crystal; system; theory; remark; isotropic component of the aluminum-27 hyperfine interaction [MHz]; b(²⁷Al) = (A_∥ − A_iso)/2 [MHz]
alpha-Al2O3; Ir_Al, charge -3, spin 1/2, about C1 symmetry, nucleus: Al with 6 O at 1.89 to 2.08 Å, 2.56 Å from the atom with the most spin; r2SCAN on HSE06 geometries; "this charge is never the stable one; the isotropic part lacks core polarization"; 27.3; 4.35